formula; space group; case; method; remark; log10 of the bromine solubility (atoms per host atom) at 100 °C; log10 of the bromine solubility (atoms per host atom) at 400 °C; log10 of the bromine solubility (atoms per host atom) at 800 °C
RuAl; Pm-3m, no. 221; interstitial Br, p(HBr) = p(H2) = 1 bar, assuming no compound formation; r²SCAN+rVV10 on rescaled r²SCAN geometries; "not checked against measurements; the small cell strains the interstitial, raising its energy"; -105.5; -60.9; -40.2